Simulation summary

| formula | symmetry | method | result |
|---|---|---|---|
| C3H10NO3P | P2_1, no. 4 | r²SCAN+rVV10 | electron DOS mass mde 1.1 m_e; conduction-band effective DOS at 300 K 3.1e+19 per cm³; energy separation to the next conduction band 0.49 eV; effective mass of a hole (m*h) 21 m_e; DOS effective mass m*_DOS (holes) 12 m_e; effective density of states in the valence band at 300 K 1.1e+21 per cm³ |
| AlAuZr | Pnma, no. 62 | r2SCAN | zirconium site moment 0.29 Bohr magnetons; gold site moment 0.05 Bohr magnetons |
| Mg4Ru | I4/m, no. 87 | r2SCAN | perceptual lightness L* 75; CIELAB a* 2; colour coordinate b* -12; CIE 1976 a,b chroma 12 |
| GaTaV2 | P4/mmm, no. 123 | r2SCAN | average volume per atom 15 Å³/atom |
| Mo2Nb2V3 | R-3m, no. 166 | r2SCAN | Nb 4d orbital occupancy per atom 4.3; occupied Nb 4d band center relative to the Fermi level -2.08 eV; V 3d orbital occupancy per atom 3.8; occupied V 3d band center relative to the Fermi level -1.39 eV; Mo 4d orbital occupancy per atom 5.4; occupied Mo 4d band center relative to the Fermi level -2.07 eV |
| VCr2 | Cmcm | r2SCAN | E_form 0.0 eV per atom |
| FeH6InK | P312, no. 149 | r2SCAN | zz component of the K electric-field-gradient tensor in its principal axis system -2.76 ×10²¹ V/m²; potassium electric field gradient (EFG) asymmetry parameter 0.00; absolute value of eQV_zz/h at the potassium nucleus 4.02 MHz; highest NQR transition frequency for K 2.01 MHz; zz component of the Fe electric-field-gradient tensor in its principal axis system 0.77 ×10²¹ V/m²; iron electric field gradient (EFG) asymmetry parameter 0.00 |
| RuV8 | I4/mmm, no. 139 | r2SCAN | mean interband ε″ (800–2500 nm) 29 |
| La8MgY2 | C2/m, no. 12 | r2SCAN | ρλ product along the least favorable axis 27.8 ×10⁻¹⁶ Ω m² |
| LaYS3 | P21/m | r²SCAN shifted to the HSE06 gap | calculated absorption onset relative to the band gap 0.93 eV; direct-transition absorption onset at α = 10 × 10⁴ cm⁻¹ 3.45 eV; α_dir(589 nm) 0.19 per μm; theoretical maximum power conversion efficiency of a 0.5 μm thick solar cell from direct absorption 9.5 % |
| Au5Pt4 | I4/mmm, no. 139 | r2SCAN | mean Bader charge on platinum atoms -0.05 e; mean Bader charge on gold atoms 0.04 e |
| CsF6HgZn | Imma, no. 74 | r2SCAN | net magnetization 0.1 μB per atom |